Simulation summary

| compound | space group | case | functional | remark | result | observed |
|---|---|---|---|---|---|---|
| an O vacancy in amorphous In-Ga-Zn oxide (In:Ga:Zn = 3:1:1) | - | 168-atom sample no. 3 | hybrid DFT (HSE06) | a learned potential made the glass; not checked against measurements; the RPA puts such levels lower in energy | transition level below conduction band (+2/0, between each charge's most stable site) -0.24 eV | - |
| O vacancy near the interface of Hf0.5Zr0.5O2/SiO2 on the Si(001) substrate | - | 0.1 Å into the amorphous Hf0.5Zr0.5O2 from interface 2, the first interface of SiO2 with Hf0.5Zr0.5O2, total charge +1, reaction: H in the O vacancy → the vacancy + H on a nearby anion | HISS + transition-state theory with a kT/h prefactor | one path at one site in one model; not checked against measurements | log10 of the zero-point-corrected forward rate per second (at 125 °C) -12.3; log10 of the zero-point-corrected forward rate per second (at 400 °C) -1.8 | - |
| gas-phase reaction Ti(CH2SiMe3)(NMe2)3 → Ti(NMe2)3 + CH2SiMe3 | - | - | a collision-limit estimate on r²SCAN-D4//PBE0-D3(BJ) | not checked against measurements | log10 of an upper bound on the high-pressure rate constant in s⁻¹ (200 °C) -9.5; log10 of an upper bound on the high-pressure rate constant in s⁻¹ (300 °C) -4.3; log10 of an upper bound on the high-pressure rate constant in s⁻¹ (400 °C) -0.6 | - |
| the gas-phase ion-pair formation e⁻ + NiHBr → NiBr⁺ + H⁻ + e⁻ | - | - | CCSD(T)//ωB97X-D3(BJ) | not checked against measurements; a ground state's spin is unsure | thermochemical threshold energy at 0 K 10.65 eV | - |
| a-SiO2 with an OH site density of 4.1 sites/nm² | - | reaction C2H5O* → C2H4 + OH* at a full inhibitor layer of ethanol (bound by EtOH + OH* → C2H5O* + H2O; 3.4 per nm²), surface cell area 1.45 nm² | r²SCAN+rVV10 | this method missed its lab check on layers' densities and losses; one patch of a glass that a learned potential made; the slab has a lower form | activation barrier 2.53 eV; reaction energy (to the adsorbed products) 0.56 eV; reaction energy (to the separated products) 0.98 eV; desorption energy of the gaseous product 0.42 eV | - |
| Mo/o-Hf0.5Zr0.5O2/Mo stack in short circuit ((001)-oriented Pca2_1 film, (110)-oriented metal) | - | 8 cation planes thick, ordered alloy, bcc Mo strained to fit the film, abrupt single-domain model, polarization counted from cubic fluorite, with 1 O added for each outermost cation at its top interface, polarized toward the top interface | r²SCAN+rVV10 | not checked against measurements | out-of-plane zero-field polarization of the structure in the film's middle (counted from cubic fluorite) 54.1 μC/cm²; electric displacement field in the film's middle 54.1 μC/cm²; out-of-plane strain in the film's middle (relative to the bulk at the same in-plane lattice) 0.0 %; mean out-of-plane polar cation-anion offset in the bulk 0.29 Å | - |
| rutile-phase TiO2 containing 1 Mg in place of Ti and 1 vacant O site per 8 formula units | - | single-domain (110) thin film coherent with RuO2, at 0 K and constant strain, energetically preferred among sampled configurations, P1 structure, axes a ≤ b of the rutile parent cell | r²SCAN+rVV10 with PBEsol's Born charges and ε∞ | this method missed its lab check; for one orientation of the dopants; the cell is polar, so this may be a frozen ferroelectric's response; undoped rutile TiO2 comes out much too soft | permittivity between fields of ±1 MV/cm (normal to the film) 101; polarization induced by 1 MV/cm (normal to the film, in the stiffer sense) 7.16 μC/cm²; energy density stored at 1 MV/cm (normal to the film, in the stiffer sense) 3.39 J/cm³ | - |
| Ni/Ru(0001) (single adatom) | - | - | DFT (PBEsol) | the same calculation in r2SCAN+rVV10 missed its lab check on metal adatoms | adsorption energy from the free atom (negative if bound) -4.734 eV | - |
| amorphous InGaZnO_x (In/Ga/Zn molar ratio 4/1/1) | - | O atom (bonded to 3 In and 1 Ga at 2.06 to 2.38 Å), non-defective cell, melt-quench realization 1 | LAK on r²SCAN geometries | such values missed their lab check; a learned potential made the glass | quadrupole coupling C_Q of ¹⁷O 1.81 MHz | - |
| TiFe | Pm-3m | - | DFT (PBEsol) | - | lattice constant a 2.916 Å | a = 2.976 Å (bcc) |
| amorphous Si2N2O surface model with NH2, OH and NH groups at respective areal densities of 1.7, 3.4 and 3.4 nm⁻² | - | reaction O-H* + PH2(tBu) → O-PH(tBu)* + H2 (PH2(tBu) = (tert-butyl)phosphine), 1.18 nm² supercell, gas pressure 10 Pa | transition-state theory on rev-vdW-DF2//r²SCAN+rVV10 | this method missed its lab check on sticking probabilities; its edge-sharing tetrahedra may be unusually reactive; one patch of a glass that a learned potential made; the slab has a lower form; with estimated vibrations | log10 of the net rate per site in s⁻¹, ignoring competing reactions (150 °C) -23.3; log10 of the net rate per site in s⁻¹, ignoring competing reactions (250 °C) -18.9; log10 of the net rate per site in s⁻¹, ignoring competing reactions (350 °C) -16.0; log10 of the net rate per site in s⁻¹, ignoring competing reactions (450 °C) -13.8 | - |
| clean p(2×2)-reconstructed Si0.5Ge0.5(100) surface with asymmetric dimers | - | N atom (in C2H6N; bonded to 2 C, and to Si of the surface) of reacted SiMe2(NMe2)2 (split into C4H12NSi (on Ge and Si) and C2H6N (on Si)), coverage = 0.82/nm2 | r²SCAN ΔSCF on r²SCAN+rVV10 geometries | its lab check passed, but had no case like this; one random arrangement of the alloy; other products may be lower | core-level N 1s binding energy (from the vacuum level of the adsorbate-free surface, calibrated to one measured line) 403.20 eV | - |
| amorphous InGaZnO_x (In/Ga/Zn molar ratio 3/1/2) | - | In atom (neighbours O at 2.06, 2.06, 2.11 and 2.14 Å; nearest metal Zn at 3.19 Å; 2.31 Å from the defect) at an O vacancy (charge +2; the missing O was bonded to 2 In and 1 Ga; nearest metals In at 2.3 Å, In at 2.4 Å, Ga at 2.6 Å, Zn at 3.4 Å and Ga at 3.5 Å) | HSE06 ΔSCF on r²SCAN geometries | not checked against measurements; a learned potential made the glass; without the cell's charged background, about 0.2 eV higher per unit of positive charge | core-level In 3d binding-energy shift (relative to its element's mean in the defect-free film) 0.98 eV | - |
| N_O in amorphous In-Ga-Zn-O (In:Ga:Zn = 1:3:2) | - | O site originally coordinated by two Ga at 1.82 and 1.88 Å and one Zn at 1.94 Å | HISS | a learned potential made the glass; not checked against measurements, and a related check on crystals missed; a single hole may be bound too weakly; one site in one model | transition level below conduction band (+1/0) 2.00 eV; transition level below conduction band (0/-1) 1.22 eV; transition level above valence band (+1/0) 1.68 eV; transition level above valence band (0/-1) 2.47 eV | - |
| bare Si(100), with buckled dimers (p(2×2)) | - | C atom (in C5MoO5; bonded to O and Mo; one of 5 alike) of reacted Mo(CO)6 (split into C5MoO5 (on Si) and CO (on Si)), coverage 0.85 per nm² | PBEsol ΔSCF on r²SCAN+rVV10 geometries | not checked against measurements; other products may be lower; less sure, as electrons probably drifted into a level that the hole pulls down | core-level C 1s binding-energy shift (relative to C bonded to O and Mo in gaseous hexacarbonylmolybdenum) -1.66 eV | - |
| HfO2 (amorphous, 6.7 surface OH per nm²) | - | surface O atom (bonded to H and Hf, and to Hf of the adsorbate; donating an H bond to O; level with the adsorbate-free surface's top heavy atom) beside intact adsorbed Hf(NMe2)4, coverage = 0.84/nm2 | r²SCAN ΔSCF on r²SCAN+rVV10 geometries | its lab check passed, but had no case like this; one small patch, and a learned potential made the glass; at best metastable, as a reacted form is lower; a bond of the surface opens | core-level O 1s binding energy (from the vacuum level of the adsorbate-free surface, calibrated to one measured line) 535.44 eV; core-level O 1s binding-energy shift (relative to the substrate's own line) 1.09 eV; initial-state part of the O 1s shift (relative to the substrate's own line) 0.34 eV; final-state (screening) part of the O 1s shift (relative to the substrate's own line) 0.75 eV | - |
| CoSi2 | #225 | Mo substituting for Co in an off-center position | LAK + defect scattering theory | not checked against measurements | residual resistivity in the dilute limit 22.0 μΩ cm per at.% | - |
| α-Ga2O3 | R-3c | interstitial Mg, in the growth that favours it most, with chemical potentials relative to the elements of -3.07 eV for Mg | r²SCAN with HSE06 band edges | a lower state may be missing; not checked against measurements | formation energy with Fermi level at valence band top (charge +2) -3.81 eV; formation energy with Fermi level in mid gap 0.82 eV | - |
| InGaZnO4 in a low-density amorphous state at 5.24 g/cm³ | - | O atom (bonded to 1 In, 1 Ga and 1 Zn; 3.89 Å from the defect) at interstitial H (charge -1; as a hydroxyl; nearest metals In at 2.4 Å, In at 2.5 Å, Zn at 2.6 Å, Zn at 2.8 Å and Ga at 3.1 Å) | LAK on r²SCAN geometries | such values missed their lab check; a learned potential made the glass; metals trap two of the electrons, and in HSE06 such forms are almost never as stable as charge +1; includes a lasting rearrangement of the glass | quadrupole coupling C_Q of ¹⁷O 4.24 MHz | - |
| clean W(110) surface | - | reaction Mo(CO)6 → Mo(CO)5* + CO* at a full inhibitor layer of hexanethiol (bound by HexSH → C6H13S* + ½ H2; 6.1 per nm²), less one molecule per cell,, 1.48 nm² supercell, gas pressure 10 Pa | transition-state theory on r²SCAN+rVV10 | not checked against measurements; a lower path may exist; from a constrained structure, not a true saddle; the reference layer relaxed to a lower form; the top may be a constrained point on the way into the layer; with estimated vibrations | log10 of the net rate per site in s⁻¹, ignoring competing reactions (150 °C) -31.7; log10 of the net rate per site in s⁻¹, ignoring competing reactions (250 °C) -26.1; log10 of the net rate per site in s⁻¹, ignoring competing reactions (350 °C) -22.2 | - |
| otherwise clean (2×1)-Si(001) with a lone P atom right below the active site | - | reaction GeH3* → GeH2* + H* (decomposition of an adsorbed fragment; the group's H moves to a surface Si atom that is three or more bonds from its site, and its Ge atom bonds to a surface Si atom that is two bonds from its site) at the two atoms of one dimer (Si-GeH3 and Si-H), 2.36 nm² supercell | transition-state theory on HSE06-D3(BJ)//r²SCAN+rVV10 | r2SCAN+rVV10 missed its lab check on barriers; a bare dimer is flat rather than buckled in some state; its electronic state is in doubt | log10 of the rate constant of crossing the barrier in s⁻¹ (400 °C) 7.5; log10 of the rate constant of crossing the barrier in s⁻¹ (600 °C) 8.7; log10 of the rate constant of crossing the barrier in s⁻¹ (800 °C) 9.5; log10 of the rate constant of crossing the barrier in s⁻¹ (1000 °C) 10.0 | - |
| unimolecular gas-phase decomposition of Li(OH) to Li + OH | - | - | B2GP-PLYP-D3(BJ)//ωB97X-D3(BJ) | not checked against measurements | bond dissociation energy at 0 K 4.32 eV | - |
| one Cl atom replacing one O atom in amorphous In-Ga oxide (In:Ga atomic ratio 1:2) | - | at an O site originally bonded to Ga at 1.79 Å, Ga at 1.83 Å | DFT (r2SCAN) | a learned potential made the glass; not checked against measurements; one site in one model | transition level below conduction band (+1/-1) -0.34 eV | - |
| the reaction Al(C2H5)2Cl* → Al(C2H5)Cl* + C2H5* on Al/Ni-terminated NiAl(110) | - | - | rev-vdW-DF2 | - | Al-C distance in the transition state (breaking bond) 2.86 Å; magnitude of the transition state's imaginary frequency (rigid slab) 82 cm-1; net Bader charge on the adsorbate in the transition state -0.24 e; zero-point correction to the forward barrier -0.01 eV | - |
| wurtzite AlN with C replacing N at the 180° domain wall on (21-30) | - | kinked IDB*, kink spacing 2½ cells, migrating by kink motion, charge state -1, one defect per 123 Å² of wall | r²SCAN on r²SCAN+rVV10 geometries | not checked against measurements | barrier for the same area of wall without the defect 1.519 eV | - |
| otherwise H-covered 4H-SiC(000-1) with bilayer steps | - | band of the Si-H stretch of SiH3 bonded to Si (the higher in wavenumber of 2 such; one mode per cell) at the reacting site after the step SiH4(g) → SiH3* + H* (at an atom of a step's edge and the lower terrace's nearest (bare Si and bare C); with very narrow terraces), 2.6 nm² surface cell | rev-vdW-DF2 | not checked against measurements; the product may have lower forms | infrared intensity (per cell, field normal to the surface) 0.3 km/mol | - |
| Rh(CH3NC(CH3)NCH2)(CO)2 on Al/Rh-terminated RhAl(110) | - | - | rev-vdW-DF2 | this method missed its lab check; some starts fell apart, so it may be short-lived | formation energy (against Rh(s), CH4(g), NH3(g), H2O(g) and H2(g)) 6.46 eV | - |
| 180° domain wall on (21-30) in wurtzite-type AlN containing a N vacancy | - | kinked IDB*, kink spacing 2½ cells, migrating by kink motion, charge state +3, one defect per 82 Å² of wall | PBEsol on r²SCAN+rVV10 geometries | not checked against measurements; one structure has almost no gap; uncorrected for its images' field, which can attract the wall | binding energy to the wall (positive if they attract) 0.501 eV; size of its energy difference between the two domains 0.000 eV | - |
| 3-atom aluminum cluster supported on hydroxylated α-Al2O3(0001) bearing 15.3 bridging OH per square nanometre | - | unreacted with the surface | DFT (PBEsol) | the same calculation in r2SCAN+rVV10 missed its lab check; may include a change of the surface itself; rests on an intact structure that is metastable against reacting with the surface | energy of the heaped or upright form less the flat-lying form -0.99 eV | - |
| yttrium–silicon co-doped tetragonal HfO2 (P42/nmc), on 12.5% and 6.25% of cation sites respectively, with 3.12% of O sites vacant as compensation | - | zero pressure, one Hf26Y4Si2O62 SQS | hybrid DFT (HSE06) | not checked against measurements; the tetragonal cell is distorted, and is tetragonal only on average | calculated band gap (counting any defect levels) 6.0 eV | - |
| Cu | #225 | freestanding [110]-oriented nanowire, 0.76 nm in diameter,, 10 atoms in one repeat length | PBEsol on rescaled r²SCAN geometries | this method missed its lab check on elements' work functions | work function 4.63 eV | - |
| gas-phase ion-pair formation e⁻ + MgHEt → MgH⁺ + C2H5⁻ + e⁻ | - | - | B2GP-PLYP-D3(BJ)//ωB97X-D3(BJ) | not checked against measurements | thermochemical threshold energy at 0 K 9.65 eV | - |